{"compound": "Na2GdBiTe4", "space_group": "Cccm", "method": "r2SCAN+rVV10", "ΔE_f [eV atom⁻¹]": -1.1}
{"compound": "Cs3MoO3", "space_group": "R-3, no. 148", "system": "element: Mo", "method": "r2SCAN meta-GGA", "avg. screening shift (Mo 3d5/2) [eV]": 1.08}
{"compound": "Na2FeO4", "space_group": "Cmcm", "method": "HSE06 hybrid DFT", "band gap narrowing due to parallel spin alignment (HSE06) [eV]": 0.27, "HSE06 band gap in the ferromagnetic state [eV]": 2.89}
{"compound": "CoMn3Te4", "space_group": "I-42m, no. 121", "method": "r2SCAN+rVV10", "mean atomic volume [Å³ per atom]": 28}